DFT results

HSE06 run on Nb2SrBa3O9 (P-3m1, no. 164), +1% [11-20] uniaxial strain finished: calculated smallest direct gap = 4.468 eV
r2SCAN+SOC run on NbTiB2 (Pm, no. 6) finished: density of states within about 0.4 eV of the Fermi level = 0.372 states/eV per atom, energy of mixing from NbB and TiB in the Cmcm structure = -9.708 meV/atom
HSEsol+SOC run on BaAsF (Cmcm, no. 63), ε_biax = +2% in the (001) plane finished: energy relative to the unstrained cell = 6.143 meV/atom, mean in-plane stress, positive in tension = 1.986 GPa
r2SCAN run on D022 Al3Ta, ε_biax = -1% in the (100) plane (remark: without LO-TO splitting) finished: highest zone-center phonon frequency = 374 cm⁻¹
HSE06+D3(BJ) run on LaHI2 (P63/mmc, no. 194) finished: mean electron effective mass = 0.91 electron masses
HSE06 run on ordered Si0.5Sn0.5 (Cm, no. 8) (remark: doubtful) finished: calculated band gap = 0.29 eV
r2SCAN+rVV10 run on PtHf3S3Se5 (P3m1, no. 156), ε_biax = +2% in the (0001) plane (remark: without LO-TO splitting) finished: highest zone-center phonon frequency = 311 cm⁻¹
HSE06 run on Hg3NI3 (Pm, no. 6) finished: calculated smallest direct gap = 0.730 eV
EAM (force field) run on Zr8Pt2AgAu (I4/mmm), -0.8% biaxial strain in the (100) plane finished: lowest optical phonon at the zone centre (negative if imaginary) = 49.92 cm⁻¹
MACE-MPA-0 (machine-learned potential) run on BaSrC2O6 (Pm) finished: bulk modulus = 51 GPa
r2SCAN run on Cs4AuCuAs2 (C2/m), +1.5% uniaxial strain along [100] finished: longest distance from As to its first shell of neighbours = 2.509 Å, mean transverse strain = -0.636 %
SCAN+rVV10 run on ScGdO2 (R-3m, no. 166), at 4 GPa finished: net magnetic moment = 1.75 μB per atom
r2SCAN+SOC run on SrZn2CdGa (I4mm) finished: calculated band gap = 0.00 eV
LDA run on SnCu2Te3 (Imm2, no. 44), ε_biax = +1.6% in the (001) plane finished: volume = 27.9 Å³ per atom
HSE06+D3(BJ) run on TaSe2 (P-6m2, no. 187), ε_biax = -1% in the (0001) plane finished: calculated band gap = 0.00 eV [measured: unstrained TaSe2 (2H, P63/mmc): band gap = 0 eV (a metal, no gap)]
PBEsol run on Ga7Hf (Fm-3m, no. 225) finished: bulk modulus = 82 GPa